Compound; Case; Method; Remark; Quadrupole coupling C_Q of ¹⁷O [MHz]; Field-gradient asymmetry η
melt-quenched amorphous InGaZnO₄ (quench rate 270 K/ps); "O atom (bonded to 2 Ga and 2 Zn; 3.56 Å from the defect) at interstitial H (charge +1; as a hydroxyl; nearest metals Ga at 2.4 Å, Zn at 2.5 Å, Zn at 2.6 Å, In at 2.9 Å and Zn at 2.9 Å)"; r²SCAN; "such values missed their lab check; a learned potential made the glass; includes a lasting rearrangement of the glass"; -4.31; 0.72